Calculated properties

| crystal | space group | case | functional | remark | result |
|---|---|---|---|---|---|
| α-CsSnI3 | Pm-3m | +1.6% uniaxial strain along [001], other dimensions held | r²SCAN | - | mean distance to the nearest neighbour 3.390 Å; shortest distance from I to its first shell of neighbours 3.121 Å; longest distance from I to its first shell of neighbours 3.171 Å |
| WO2Se | #123 | on the lattice of WO2S | PBE | - | mean distance to the nearest neighbour 2.028 Å; mean distance from the Se site to its 2 nearest neighbours 2.384 Å |
| GaC | P63/mmc | - | PBE | doubtful | mean distance to the nearest neighbour 2.000 Å; lattice constant a 3.464 Å; lattice constant c 4.915 Å |
| ordered Sn0.25Si0.75C | #156 | +3% biaxial strain in the (0001) plane, other dimensions held | PBEsol | - | mean distance to the nearest neighbour 1.929 Å; shortest distance from Si to its first shell of neighbours 1.868 Å; longest distance from Si to its first shell of neighbours 1.994 Å |
| MgSnN2 | P3m1 | +1.6% biaxial strain in the (11-20) plane, other dimensions held | PBE | - | mean distance to the nearest neighbour 2.080 Å; shortest distance from N to its first shell of neighbours 2.022 Å; longest distance from N to its first shell of neighbours 2.207 Å |
| sodium titanium disulfide | #166 | on the lattice of NaCrS2 | PBEsol | - | mean distance to the nearest neighbour 2.534 Å; mean distance from the Ti site to its 6 nearest neighbours 2.466 Å |
| Ge5SiP6 | - | atomically thin sheet, +1.2% biaxial strain in its plane | PBEsol | - | mean distance to the nearest neighbour 2.336 Å; height between the outermost atoms 4.824 Å; shortest distance from P to its first shell of neighbours 2.260 Å; longest distance from P to its first shell of neighbours 2.386 Å |
| ordered Ge0.5Si0.5O2 | #4 | +3% uniaxial strain along [100], other dimensions held | PBE | - | mean distance to the nearest neighbour 1.673 Å; shortest distance from O to its first shell of neighbours 1.624 Å; longest distance from O to its first shell of neighbours 1.768 Å |
| NiCu2Zn | #123 | +1.6% biaxial strain in the (001) plane, other dimensions held | PBEsol | - | mean distance to the nearest neighbour 2.544 Å; shortest distance from Ni to its first shell of neighbours 2.544 Å; longest distance from Ni to its first shell of neighbours 2.562 Å |
| ordered GaSb0.25As0.75 | #215 | - | PBEsol | - | mean distance to the nearest neighbour 2.490 Å; lattice constant a 5.779 Å; mean distance from the Ga site to its 4 nearest neighbours 2.504 Å |
| MnMoSi2 | P21 | on the lattice of MnMoGe2 | PBE | - | mean distance to the nearest neighbour 2.473 Å; mean distance from the Si site to its 13 nearest neighbours 2.825 Å |
| ZrNiGe2 | #31 | +2% biaxial strain in the (010) plane, other dimensions held | PBEsol | - | mean distance to the nearest neighbour 2.508 Å; shortest distance from Zr to its first shell of neighbours 2.742 Å; longest distance from Zr to its first shell of neighbours 3.116 Å |
| GeV2Te4 | I-4m2 | on the lattice of GeSb2Te4 | PBEsol | - | mean distance to the nearest neighbour 2.787 Å; mean distance from the V site to its 6 nearest neighbours 2.927 Å |
| Ir2PtCuAl8 | #21 | +2.4% uniaxial strain along [001], other dimensions held | PBEsol | - | mean distance to the nearest neighbour 2.600 Å; shortest distance from Pt to its first shell of neighbours 2.596 Å; longest distance from Pt to its first shell of neighbours 2.622 Å |
| MgScGaO4 | #160 | +1% uniaxial strain along [0001], other dimensions held | PBEsol | - | mean distance to the nearest neighbour 1.978 Å; shortest distance from O to its first shell of neighbours 1.906 Å; longest distance from O to its first shell of neighbours 2.159 Å |
| HfW4C5 | R-3m | on the lattice of HfTa4C5 | PBEsol | - | mean distance to the nearest neighbour 2.212 Å; mean distance from the W site to its 6 nearest neighbours 2.218 Å |